Computed values

With PBEsol, we obtain for a (110)-oriented surface of zincblende magnesium selenide (8.4 Å thick film) an ionization potential of 6.3 eV.
Calculations on a sheet of GaS (gallium monosulfide) (R3̄m) (1-layer) with PBE+D3(BJ) yield an ionization potential of 6.3 eV. When GaS (P63/mmc) is measured, the ionisation energy is 6.5 eV.
Calculations on a sheet of SnBiSbTe₄ with PBE+D3(BJ) (remark: doubtful) yield an ionization potential of 4.9 eV.
Calculations on the (110) surface of zinc-blende AlP (F-43m) (11.7 Å film) with MS2 yield an ionization potential of 6.0 eV.
Calculations on a (100)-oriented surface of HfZrO₄ (hafnium zirconate) (I4̄m2) (8.0 Å thick film) with PBEsol yield an ionization potential of 6.8 eV.
With HSE06, we obtain for a sheet of PbCdTe₂ (P6₃mc) (1-layer) (remark: doubtful) an ionization potential of 3.1 eV.
With PBE+D3(BJ), we obtain for a sheet of Janus SnSSe (P3m1) (4 layers) (remark: doubtful) an ionization potential of 6.3 eV.
With r2SCAN, we obtain for a (112̄0)-oriented surface of NaBiTe₂ (R3m) (10.5 Å thick film) an ionization potential of 5.1 eV.
Calculations on a (001)-oriented surface of orthorhombic barium difluoride (16.0 Å thick film) with PBE yield an ionization potential of 6.8 eV.
Calculations on a (110)-oriented surface of SiO₂ (silicon(IV) oxide) (I4̄) (12.3 Å thick film) with LDA yield an ionization potential of 8.1 eV. Measurements on SiO2 (amorphous) find an ionisation energy of 9.4 eV.
Calculations on a sheet of MoW₂S₃Te₃ with r2SCAN+D3(BJ) (remark: doubtful) yield an ionization potential of 5.9 eV.
With PBE, we obtain for a (112̄0)-oriented surface of Al₅P₄As (R3m) (3.9 Å thick film) an ionization potential of 6.0 eV.